Simulation summary

FeO$_4$Os (space group Pnc2, orthorhombic); r2SCAN+U; shear elastic modulus: 101 GPa; E: 264 GPa